Formula & System & Method & Remark & Smallest-magnitude ⁹³Nb A-tensor eigenvalue [MHz] & ⁹³Nb principal hyperfine coupling constant of intermediate magnitude [MHz] & Principal component of A(⁹³Nb) with the largest absolute value [MHz] & Core contribution to the ⁹³Nb Fermi contact term [MHz] \\
\hline
baddeleyite (ZrO2) & (Mg_Zr + Nb_Zr) complex, charge -2, spin 1/2, about C1 symmetry, nucleus: Nb with 7 O at 1.99 to 2.28 Å, part of the defect and with the most spin & HSE06 & transition-metal guests' couplings missed their lab check; much of the isotropic part may be the PAW potential's error; the PAW potential put a test molecule's isotropic part far off; the orbital term is left out, and may be large & -39.0 & -292 & -404 & -48.3 \\